Computed values

1. monoclinic Na2Sc2NpS6 (C2/m), 237Np Mössbauer resonance: DFT-r2SCAN Np Mössbauer isomer shift with respect to NpAl2 -5 mm/s
2. tetragonal MgAu5Al (P4/mmm): DFT-r2SCAN electric field gradient Vzz at Mg 0.02 ×10²¹ V/m², electric field gradient Vzz at Al 1.09 ×10²¹ V/m², η of the EFG at Al 0.00, Al quadrupolar coupling constant CQ (absolute value) 3.85 MHz, highest zero-field quadrupole resonance frequency of the Al nuclei 1.15 MHz
3. monoclinic Ru2RhPt6 (C2/m): DFT-r2SCAN formation energy 0.0 eV/atom
4. monoclinic Ti5Ta2Al2 (C2/m): DFT-r2SCAN density of states at the Fermi level with spin-orbit coupling 0.76 per eV per atom, spin-orbit-corrected cohesive energy E_coh 5.23 eV/atom
5. Rb6Be8O11 (P-1): r2SCAN shifted to the HSE06 gap principal refractive index at 589 nm (45° from a) 1.61, n (λ = 589 nm, E at 37° to b) 1.61, 589 nm refractive index for polarization 46° off the c-axis 1.63
6. ScNb3In2C2 (P3m1): DFT-r2SCAN modulus of rigidity 99.8 GPa, Young's modulus of elasticity 244 GPa, Poisson ratio 0.22, mass per unit volume 7.36 g/cm3, bulk modulus 147 GPa, elastic anisotropy index Aᵁ 0.02
7. Pd2Pt3Zn2 (C2/m): DFT-r2SCAN Zn quadrupolar coupling constant CQ (absolute value) 7.25 MHz, highest zero-field quadrupole resonance frequency of the Zn nuclei 2.10 MHz
8. monoclinic Au7Zn2Ga2 (C2/m): DFT-r2SCAN plasma frequency 4.85 eV, RMS Fermi velocity 7.45 ×10⁵ m/s, bulk resistivity × electron mean free path 16.7 ×10⁻¹⁶ Ω m², lowest free-carrier plasma energy 4.44 eV, highest plasma frequency ωp in any direction 5.26 eV, resistivity scaling figure of merit ρλ for the best axis 15.2 ×10⁻¹⁶ Ω m²
9. Ag2ZnBr2Cl2 (Pmn21): r2SCAN+rVV10 electron effective mass m* 0.34 m_e
10. monoclinic Sc4AsP2Se (P2/m): DFT-r2SCAN electric field gradient Vzz at As 0.35 ×10²¹ V/m², η of the EFG at As 0.54, As quadrupolar coupling constant CQ (absolute value) 2.61 MHz, highest zero-field quadrupole resonance frequency of the As nuclei 1.37 MHz, electric field gradient Vzz at Se -1.11 ×10²¹ V/m², η of the EFG at Se 0.76
11. AgHg2GaF8 (C2/m): DFT-r2SCAN volume per atom 15 Å³/atom
12. monoclinic ZrRh2 (C2/m): DFT-r2SCAN bulk resistivity times mean free path along the axis where the product is largest 16.2 ×10⁻¹⁶ Ω m²